Task: estimate the r²SCAN+SOC result for a neutral Zr vacancy in Zr6AuSn (space group Pm-3) (32-atom cell).
Answer: density of electronic states g(E) within roughly 0.4 eV on either side of the Fermi level 0.929 states/eV per atom

Q: What does WC give for Pb substituting for Al in B2 IrAl (space group Pm-3m) (12.5% Pb)?
A: The density of electronic states g(E) within roughly 0.4 eV on either side of the Fermi level is 0.563 states/eV per atom.

Task: estimate the HSE result for a neutral La-on-Rh antisite in LaRh2Zn3 (space group P6/mmm) (36-atom cell, from the pure elements) (remark: doubtful: it includes the strain energy of another functional's geometry).
Answer: E_f 2.80 eV

Q: What does HSE12 give for IrPd₂Sn₄ intermetallic (space group R3̄m, No. 166)?
A: The calculated E_g is 0.00 eV.

Task: estimate the r²SCAN+D3(BJ) result for Pt₂Pd₇ intermetallic (space group P3̄1m, No. 162).
Answer: density of electronic states g(E) within roughly 0.2 eV on either side of the Fermi level 1.941 states/eV per atom

Task: estimate the GGA-PBEsol result for Nb₂TaMo₆ intermetallic (space group C2/m, No. 12).
Answer: formation enthalpy -0.10 eV/atom

Q: What does r²SCAN give for the (101) surface of Hf5MnSb2 (space group I4/mcm) (12.2 Å film)?
A: The calculated E_g is 0.00 eV.

Q: What does HSE give for Ga substituting for Sb (site 1 of 2) in MnCoSb (space group Fm-3m) (1 in 8)?
A: The density of electronic states g(E) within roughly 0.4 eV on either side of the Fermi level is 0.411 states/eV per atom, the spin polarization near E_F is -15.70 %, the net spin magnetization integrated over the cell is 41.57 μB and the highest spin moment of any atom is 4.296 μB.

Task: estimate the r²SCAN+D3(BJ) result for As_S (site 3 of 5) in W₃NbS₅Te₃ (space group P3m1, No. 156) (1 in 15).
Answer: unit-cell parameter a 3.346 angstrom, lattice constant c 25.76 angstrom, average bond length at the dopant site (3 nearest neighbors) 2.555 angstrom and ΔV/V (per-atom volumes) 0.078 %

Task: estimate the HSE result for the (112̄0) facet of cesium sodium iron hydride Cs₂NaFeH₆ (space group P3̄m1, No. 164) (9.2 Å film) (remark: doubtful: it includes the strain energy of another functional's geometry).
Answer: surface energy -0.14 J/m²

Q: What does HSE give for a neutral Al-on-Ca antisite in Ca2Rh3Al (space group R-3m) (24-atom cell, from the pure elements) (remark: doubtful: it includes the strain energy of another functional's geometry)?
A: The E_f is 0.21 eV.

When PtS (tetragonal, B17, P42/mmc) is measured, the band gap is 0.64 eV (polycrystal, thermal gap, p-type).
Q: What does HSE give for Zr_Pt in tetragonal PtS (1 in 16)?
A: The calculated largest gap near E_F is 1.126 eV and the calculated HOMO-LUMO gap is 0.000 eV.

Q: What does PBEsol+SOC give for Lu_Sr in scheelite WSrO₄ (space group I4₁/a, No. 88) (25% Lu) (remark: doubtful: differences from other cells or methods may come from unequal k-meshes, smearings or other settings)?
A: The highest spin moment of any atom is 0.475 μB.

Task: estimate the HISS result for Pt₂Cu₁₃ intermetallic (space group P1̄, No. 2).
Answer: density of electronic states g(E) within roughly 0.4 eV on either side of the Fermi level 0.236 states/eV per atom

Task: estimate the EAM (force field) result for ZrPtPd₄ intermetallic (space group F4̄3m, No. 216).
Answer: ν_VRH 0.392, polycrystalline longitudinal sound velocity 4.698 km/s, v_t (polycrystal) 1.979 km/s and Debye temperature derived from elastic moduli 261.4 K

Q: What does r²SCAN give for TiWSiGe₃ (100) (space group C2, No. 5) (8.4 Å film)?
A: The surface energy is 1.40 J/m².

Q: What does r²SCAN+SOC give for V_Zn⁰ (site 1 of 2) in Zn₃GeSb₄ (space group I4̄2m, No. 121) (32-atom cell)?
A: The density of electronic states g(E) within roughly 0.4 eV on either side of the Fermi level is 0.442 states/eV per atom.

Task: estimate the r²SCAN+D3(BJ) result for an isolated sheet of VHfS₂Se₂ (space group Cm, No. 8) (2 layers) (remark: doubtful).
Answer: vacuum work function 6.00 eV

Q: What does HSE give for the (001) surface of CsAlSe2 (space group C2/c) (16.6 Å film)?
A: The surface energy is 0.41 J/m².

Q: What does GGA-PBEsol give for the (111) facet of scandium aluminum oxide Sc₆Al₂O (space group Fm3̄m, No. 225) (10.1 Å film)?
A: The calculated E_g is 0.00 eV.

Task: estimate the GGA-PBEsol result for Hf_Nb⁰ (site 2 of 3) in hafnium niobium aluminum carbide HfNb₆AlC₄ (space group P6̄m2, No. 187) (48-atom cell, from the pure elements).
Answer: E_f -0.39 eV

Task: estimate the r²SCAN result for the (110) surface of PdAgZn2 (space group P4/mmm) (6.0 Å film).
Answer: vacuum work function 4.46 eV

Q: What does HSE give for Br substituting for N (site 1 of 2) in orthorhombic ZnSiN2 (space group Pna21) (6.25% Br) (remark: doubtful: the cells may differ in a second way, such as a distortion that only some of them made, so their differences needn't come from the stated change)?
A: The calculated largest gap near E_F is 2.565 eV and the calculated HOMO-LUMO gap is 1.821 eV.

Task: estimate the TM result for V_Hf⁰ (8-fold site) in Hf₅In₃ intermetallic (space group P6₃/mcm, No. 193) (32-atom cell, In-rich) (remark: doubtful: it includes the strain energy of another functional's geometry).
Answer: E_f 2.13 eV